DFT results

PBEsol run on zinc-blende gallium(III) antimonide (space group F-43m, No. 216), Se atom occupying a Sb lattice site, 1 in 16 (remark: doubtful) finished: substitutional energy = 0.0 eV
r2SCAN run on CsMgBr₃ (cesium magnesium tribromide) (space group R-3m, No. 166) finished: cell volume per atom = 33 A^3/atom
revPBE+D3(BJ) run on LiNS3 (space group R-3c) finished: E_form = -0.1 eV atom⁻¹
RPBE run on WMo3N4 (space group P-3m1), V substituting for W, 1 in 4 finished: DOS near E_F (about ±0.4 eV) = 0.433 states/eV per atom
PBEsol run on In3Ga2P2As3 (space group R3m) finished: elastic constant C44 = 29.56 GPa, ν_VRH = 0.278, empirical-model Hv = 5.078 GPa, v_L (polycrystal) = 4.606 km/s, transverse elastic wave velocity in the polycrystal = 2.556 km/s, elastic-constant Debye temperature T_D = 290.4 K
PBE run on LiBiO3 (space group R-3) finished: cell volume per atom = 13 A^3/atom
PET-OMat-S (machine-learned potential) run on (110) ordered RuGe₀.₅Si₀.₅ surface (space group P4/mmm, No. 123), 8.3 Å film finished: E_surf = 1.3 J m-2
PBEsol+D3(BJ) run on (001) cubic potassium tetrahydroborate surface (space group F-43m, No. 216), 10.0 Å film (remark: doubtful: it includes the strain energy of another functional's geometry) finished: E_surf = 0.2 J m-2
PBEsol run on NiZnGa4 (space group C2/m) finished: unit cell dimension a = 7.063 Å, b-axis length = 4.056 Å, c-axis lattice parameter = 7.147 Å, calculated density = 6.943 g/cm^3, average nearest-neighbour interatomic distance = 2.428 Å, interaxial angle β in the conventional cell = 109.7 deg
PBEsol run on TaNbC2 (space group R-3m), (11-20) surface, 9.5 Å film finished: DOS near E_F (about ±0.2 eV) = 0.376 states/eV per atom
PET-OMAD-S (machine-learned potential) run on ordered Ba₀.₂₅Sr₀.₇₅S (space group Pm-3m, No. 221) finished: cell volume per atom = 28 A^3/atom
PW91 run on AuAg₉InBi (space group Amm2, No. 38) (remark: doubtful: it includes the strain energy of another functional's geometry) finished: mixing energy relative to AuAg₉In₂ and AuAg₉Bi₂ in the Cmmm structure = 0.551 meV per atom